DFT results

When Sb2SSeTe [P21/m, #11] is calculated with PET-OMat-S+D3(BJ) (machine-learned potential) (remark: without LO-TO splitting), the highest zone-center phonon is 245 cm⁻¹.